First-principles data

| formula | symmetry | theory | remark | mixing energy relative to MgO and CdO in the Fm$\bar{3}$m structure [meV per atom] |
|---|---|---|---|---|
| CdMgO$_{2}$ | P4/mmm | LDA | doubtful: it includes the strain energy of another functional's geometry | 135.9 |
| CdMg$_{3}$O$_{4}$ | Pm$\bar{3}$m | revTPSS | - | 134.4 |